First-principles data

[r2SCAN+rVV10//rev-vdW-DF2] RuCl2(CO)3 on NH-precovered Ru(0001) (7.9 NH/nm²), periodic surface cell of 1.02 square nanometres (remark: the same calculation in rev-vdW-DF2 missed its lab check on clean surfaces; the layer rearranges into a higher form than its reference, and a lower one may exist; an adsorbed state may be short-lived; it may split as it lands): ΔΔE_ads vs. clean surface (positive = weaker binding) = 1.32 eV
[r2SCAN on HSE06 geometries] alpha-quartz SiO2, Sn_Si-P_Si, charge 0, spin 1/2, about C1 symmetry, nucleus: O with 1 Si at 1.59 Å and 1 Sn at 1.96 Å, 1.96 Å from the atom with the most spin: ¹⁷O nuclear quadrupole coupling e²Qq/h = -4.70 MHz, net spin within the atom's Voronoi cell = 0.053 electrons
[r2SCAN on HSE06 geometries] w-AlN, V_Al-Sc_Al, charge 0, spin 3/2, about Cs symmetry, nucleus: Al with 4 N at 1.87 to 1.89 Å, 1.87 Å from the atom with the most spin, mean of 2 alike, the higher in isotropic coupling's size of 2 such (remark: the isotropic part lacks core polarization): ²⁷Al Fermi contact coupling A_iso = -9.18 MHz, ²⁷Al anisotropic hyperfine constant b (A∥ = a + 2b) = 0.28 MHz
[LAK on r2SCAN geometries] amorphous In-Ga oxide (In:Ga = 1:5), O atom (bonded to 2 In and 1 Ga; 3.84 Å from the defect) at interstitial H (charge -1; as H on metal; nearest metals Ga at 1.5 Å, Ga at 2.2 Å, Ga at 2.6 Å, Ga at 3.2 Å and Ga at 3.3 Å) (remark: such values missed their lab check; a learned potential made the glass; usually not the lowest form at this charge): ¹⁷O C_Q = -2.85 MHz
[RPBE//rev-vdW-DF2] the reaction SiH3N(CH3)2* → N(CH3)2* + SiH3* on Si-terminated Mo3Si(110) precovered with 3.7 PF3 per nm², 1.35 nm² cell: transition-state level on the energy profile, with the gas-phase reactant as zero = 1.85 eV, transition-state energy relative to that on the clean surface, both referenced to the gas phase = 1.36 eV
[r2SCAN+rVV10] MnCl2(10-14), reaction Mn* + 2 Cl* + 2 H2(g) → Mn vacancy + MnH2(g) + 2 HCl(g) at a top Mn atom (originally bonded to 5 Cl), in-plane supercell area: 1.58 nm2 (remark: this method missed its lab check on which materials etch): overall reaction energy per atom removed = 6.53 eV
[LAK] Ni3Sn4 (C2/m) (remark: not checked against measurements): total Fermi surface area, summed over both spins = 21.1 Å⁻², mean Fermi velocity vF = 6.95 ×10⁵ m/s, electronic density of states at the Fermi energy, N(EF) = 0.378 states/(eV atom)
[HSE06] hafnon (HfSiO4), La_Hf-La_Hf, charge 0, spin 1, about C1 symmetry, nucleus: La with 8 O at 2.27 to 2.52 Å, part of the defect, 6.05 Å from the atom with the most spin (remark: the defect's images may have set the spin's place; the isotropic part lacks core polarization): ¹³⁹La isotropic hyperfine coupling constant = -24.0 MHz, anisotropic ¹³⁹La hyperfine coupling constant b (A∥ = a + 2b) = 29.4 MHz
[HSE06] V_O with added S near the a-HfO2/a-InGa3Zn2O8 interface, a-HfO2 side of interface 1, d = 0.2 Å (remark: one site in one model; includes a wider rearrangement of the stack; a lower structure may be missing; the passivant doesn't stay bonded at the defect; an unsure charge correction; not checked against measurements): binding energy of S relative to a free S atom (positive if bound), Fermi level at the VBM of amorphous InGa3Zn2O8 = 12.73 eV, energy released on binding a free S atom, with the Fermi level at mid-gap of amorphous InGa3Zn2O8 = 7.01 eV
[DD-r2SCAN] rutile GeO2 (P42/mnm), point defect Cr_Ge, spin-polarized, total moment 1 μB at charge state +1 and 2 μB at charge state 0 (remark: a lower electronic state was found; such values missed their lab check): vertical photoluminescence energy for electron capture at charge +1 = 3.80 eV, optical ionization energy (vertical) for hole detrapping from charge +1 = 1.20 eV
[ωB97X-D3(BJ)] product adduct in the gas-phase ligand-exchange reaction of MoO2F2 with SiH(CH3)3 to give MoH(O)2F and SiF(CH3)3, spin-zero state: d(Si–F) for the bond formed by the reaction = 1.66 angstrom, Mayer bond index of the Si-F bond that the reaction creates = 0.83
[r2SCAN] a-InGaZnO (In:Ga:Zn = 1:3:2), Ga atom (bonded to 5 O; to 4 O without the defect; 2.92 Å from the defect) at an O vacancy (charge +2; the missing O was bonded to 2 Ga and 1 Zn; nearest metals Ga at 2.0 Å, Zn at 2.2 Å, Ga at 2.2 Å, Ga at 2.9 Å and Ga at 2.9 Å) (remark: not checked against measurements; a learned potential made the glass; without the cell's charged background, about 0.2 eV higher per unit of positive charge; with the core hole its sign may differ): Ga 1s BE shift (initial state only) vs. mean Ga BE of the defect-free film = 0.46 eV, initial-state Ga 1s core-level binding energy shift relative to the same atom in the defect-free structure = 0.39 eV
[r2SCAN molecular dynamics] Br-modified a-HfO2 (O → 2 Br, 2.5 per nm²), initially bare, recoil ejection of HfBr from the surface, E_kick = 20.29 eV away from the surface along its normal, on HfBr as a whole incl. bridging ligands, single run, 3 Hf-O, 3 Hf-Br and 1 Br-Hf anchoring bonds, Hf 1.62 Å below the topmost atom, 1.19 nm² cell, 0 K, fragment tracked as kicked atoms with attached ligands, dissociated ones removed (remark: a learned potential made the glass): total on-site magnetic moment of the departing fragment's atoms at 14.57 fs = 0.00 Bohr magnetons, total on-site magnetic moment of the departing fragment's atoms at 29.11 fs = 0.00 Bohr magnetons, total on-site magnetic moment of the departing fragment's atoms at 44.16 fs = 0.00 Bohr magnetons, total on-site magnetic moment of the departing fragment's atoms at 62.25 fs = 0.00 Bohr magnetons, total on-site magnetic moment of the departing fragment's atoms at 80.79 fs = 0.00 Bohr magnetons, total on-site magnetic moment of the departing fragment's atoms at 104.98 fs = 0.00 Bohr magnetons
[r2SCAN] TiN(100) slab, bare before N was replaced by 2 O at 2.8 per nm², recoil ejection of TiO3 from the surface, kick along the outward normal to the entire TiO3 group with the ligands it shares with neighbours, 3 Ti–N and 8 O–Ti surface bonds, Ti 1.64 Å beneath the top atom, cell area 0.71 nm², 0 K: mean titanium-nitrogen bond length to the surface before the kick = 2.31 angstrom, mean oxygen-titanium bond length to the surface before the kick = 2.19 angstrom, mean Ti-O bond length within the group before the kick = 1.99 angstrom, initial net Bader charge of the group = -1.64 e, Bader effective charge of the struck titanium atom before momentum transfer = 1.99 e, mean partial charge from Bader analysis on the nitrogen attached to it before momentum transfer = -1.71 e
[r2SCAN+rVV10] Co(0001) (clean surface), surface Co atom (bonded to 9 Co, and to N of the adsorbate; 0.2 Å above the adsorbate-free surface's top heavy atom) beside intact adsorbed NF3, coverage 1.19 × 10¹⁴ cm⁻² (remark: at best metastable, as a reacted form is lower): d_min(Co–Co) = 2.49 angstrom, d_max(Co–Co) = 2.53 angstrom, surface–adsorbate Co–N bond length = 2.00 angstrom
[r2SCAN+rVV10] perovskite BaTiO3 with 6 Sr for Ba and 6 Zr for Ti in 8 formula units, one quasi-random cell, stress-free, space group Cc (remark: not checked against measurements): ⟨Ba–X⟩ bond length = 2.858 angstrom, smallest nearest-neighbor distance around Ba = 2.646 angstrom, Ba-site ECoN = 10.4, largest deviation of Ba from its ideal lattice site = 0.07 angstrom, ⟨Sr–X⟩ bond length = 2.734 angstrom, smallest nearest-neighbor distance around Sr = 2.521 angstrom
[binary-encounter-Bethe (BEB) theory on G0W0 levels//ωB97X-D3(BJ)] gaseous WMe4, name: tetramethyltungsten (remark: not checked against measurements): Maxwellian EII rate coefficient at kT_e = 2 eV = 1.2e-15 m³/s, Maxwellian EII rate coefficient at kT_e = 3 eV = 7e-15 m³/s, Maxwellian EII rate coefficient at kT_e = 5 eV = 3.7e-14 m³/s, Maxwellian EII rate coefficient at kT_e = 10 eV = 1.7e-13 m³/s
[r2SCAN] bismuth solute at the Σ5 (310)[001] coincidence-site-lattice symmetric tilt boundary in bcc molybdenum, solute coverage of one atom per 0.78 nm² (remark: only its sign was checked against measurements): solute-induced change in the work of separation per solute atom in the Rice-Wang model, solute staying where cleavage leaves it (negative = embrittling) = -3.45 eV, change in work of separation per unit area (solute left in its as-cleaved position) = -0.70 J/m2
[r2SCAN] interstitial H atom near the interface of Al2SiO5 with GaN(0001), 2.8 Å inside the amorphous Al2SiO5 from interface 2, where it meets the N face (000-1) of GaN, charge +1 geometry bonded to 1 O, charge -1 geometry bonded to 1 Al (remark: one site in one model; its depth differs with its charge; the same calculation in HSE06 missed its lab check): effective Hubbard correlation energy U of the defect at charge 0 = -3.73 eV
[r2SCAN] 4H-SiC (P63mc), Ti_Si-P_Si, 4H polytype, charge 0, C1 symmetry, local vibrational mode: the only one, mostly of atoms other than the defect's P, in a phonon gap: kinetic energy distribution (KED) fraction for one carbon atom 1.76 Å from the defect's phosphorus = 0.63, kinetic energy fraction of the mode localized on a Ti atom near the defect = 0.05, kinetic energy distribution (KED) fraction for one carbon atom 1.82 Å from the defect's phosphorus = 0.03
[harmonic transition-state theory on RPBE//rev-vdW-DF2] the reaction Si2Cl6* → 2 SiCl3* on Ni/Si-terminated NiSi(111) precovered with 7.8 Ni per nm², 1.16 nm² cell (remark: an adsorbed state may be short-lived; the path may rise further; only an estimate, as no saddle converged; may be too fast, as any rise to the separated fragments isn't counted; the reactant is unbound in this method, so this means little): log10 of the forward rate coefficient in s⁻¹ at 200 °C = 12.1, log10 of the forward rate coefficient in s⁻¹ at 300 °C = 12.1, log10 of the forward rate coefficient in s⁻¹ at 400 °C = 12.1
[transition-state theory with Eckart tunneling on PBE0-D3(BJ)//ωB97X-D3(BJ)] gas-phase protolysis Mo(CH2CHCH2)Cp(CO)2 + HN(CH3)2 → Mo(N(CH3)2)Cp(CO)2 + CH3CHCH2 (remark: the same calculation in ωB97M-V missed its lab check on rates): log₁₀[k∞(100 °C)/(cm³ molec⁻¹ s⁻¹)] = -29.0, log₁₀[k∞(200 °C)/(cm³ molec⁻¹ s⁻¹)] = -26.1, log₁₀[k∞(300 °C)/(cm³ molec⁻¹ s⁻¹)] = -24.2, log₁₀[k∞(400 °C)/(cm³ molec⁻¹ s⁻¹)] = -22.7
[PBEsol on r2SCAN geometries] one excess Zr atom in hydrogenated a-SiCN at 39 at.% H, Fermi energy at midgap (remark: not checked against measurements; the glass is a bond-switching model; no lower charge was tried): most stable charge state = 0.00 e
[HSE06] B4 ZnO, Si_Zn-Cu_Zn, charge +2, spin 1/2, about C1 symmetry, nucleus: Si with 4 O at 1.64 to 1.67 Å, part of the defect, 3.54 Å from the atom with the most spin (remark: the isotropic part lacks core polarization): ²⁹Si isotropic hf coupling (Axx + Ayy + Azz)/3 = 0.12 MHz, anisotropic part b of the silicon-29 hyperfine interaction (where A∥ = a + 2b) = -0.30 MHz
[LAK on r2SCAN geometries] amorphous GaZnO_x (Ga/Zn = 2/1), Ga atom (bonded to 5 O; 3.57 Å from the defect) at an O vacancy (charge +2; the missing O was bonded to 2 Ga and 1 Zn; nearest metals Zn at 1.9 Å, Ga at 1.9 Å, Ga at 3.0 Å, Zn at 3.3 Å and Ga at 3.5 Å) (remark: such values missed their lab check; a learned potential made the glass): gallium-71 quadrupolar coupling C_Q = 15.9 MHz
[r2SCAN] interstitial H in a non-crystalline In-Al-Zn mixed oxide (In:Al:Zn = 3:1:2 by moles of metal), total charge -1, hydroxyl with metal–O distances 1.84 Å (Al), 2.06 Å (Zn), 2.44 Å (In), H lying 1.52 Å from the nearest other O (remark: a learned potential made the glass; this method's wavenumbers just missed their lab check): ω(O-H), harmonic stretch = 2670 cm-1, O–H bond length = 1.018 angstrom, Bader charge of H = 0.63 e
[PBEsol ΔSCF on r2SCAN+rVV10 geometries] bare C54-TiSi2(001), Hf atom (bonded to 4 N, and to 2 Si of the surface) of intact adsorbed Hf(NEtMe)4, coverage 0.64 per nm² (remark: not checked against measurements; the thin slab distorts; the surface is metastable, as it has a lower form; less sure for a transition metal in a compound): core-level Hf 4f7/2 binding-energy shift (relative to Hf bonded to 4 N in gaseous Hf(NEtMe)4, after adding the adsorbate-free surface's work function) = -0.60 eV
[r2SCAN] a-InGaZnO (In:Ga:Zn = 3:2:1), Ga atom (bonded to 4 O; 3.17 Å from the defect) at interstitial H (charge -1; as H on metal; nearest metals In at 1.8 Å, In at 1.9 Å, Zn at 3.0 Å, In at 3.2 Å and Ga at 3.2 Å) (remark: such values missed their lab check; a learned potential made the glass; usually not the lowest form at this charge; includes a lasting rearrangement of the glass): gallium-71 quadrupolar coupling C_Q = -16.4 MHz, asymmetry parameter η of the electric field gradient tensor = 0.37
[r2SCAN] a-InGaZnO (In:Ga:Zn = 1:4:1), O atom (bonded to 1 In, 2 Ga and 1 Zn; 3.18 Å from the defect) at an O vacancy (charge 0; the missing O was bonded to 3 Ga; nearest metals Ga at 1.4 Å, Ga at 1.7 Å, Ga at 2.0 Å, Ga at 3.3 Å and Ga at 3.7 Å) (remark: such values missed their lab check; a learned potential made the glass; includes a lasting rearrangement of the glass): ¹⁷O C_Q = -2.59 MHz, asymmetry parameter η of the electric field gradient tensor = 0.86
[r2SCAN+rVV10] wurtzite GaN with Ca on 4.17% of the cation sites and Sn on 4.17% of the cation sites, stress-free, one quasi-random Ga44Ca2Sn2N48 cell: theoretical density = 6.016 g/cm3, effective frequency of polar phonons polarized perpendicular to c = 542 cm-1, effective polar phonon frequency (∥ c) = 515 cm-1
[HSE06-D3(BJ)//r2SCAN+rVV10] (0001)-oriented α-Al2O3 with a hydroxylated surface, 15.3 bridge-bonded OH per nm², reaction O-H* + NiCp2 → O-Ni(C5H5)* + CpH (first ligand exchange), 1.37 nm² simulation cell (remark: not checked against measurements): binding energy before reaction (negative if bound) = -0.83 eV, E(separated products) − E(separated reactants) = 0.96 eV, energy of the separated products relative to the separated reactants, at the best site found = -0.03 eV, energy of the adsorbed products relative to the separated reactants, before desorption = 0.20 eV, ΔE_des of the gaseous product = 0.76 eV
[r2SCAN+rVV10] unsupported (100) nanosheet comprising 8 cationic layers of t-Hf0.5Zr0.5O2 (P42/nmc), 1 NH3 adsorbed on each side of the slab per 37 Å² cell, Hf and Zr on alternating planes, indexed to a 3.6 × 3.6 × 5.2 Å bulk cell (remark: not checked against measurements; it may have no barrier to the lower form; only metastable): ECoN in cation layer 1 from the surface (mean of both sides) = 5.9, ECoN in cation layer 2 from the surface (mean of both sides) = 7.0, ECoN in cation layer 3 from the surface (mean of both sides) = 6.4, ECoN in cation layer 4 from the surface (mean of both sides) = 6.6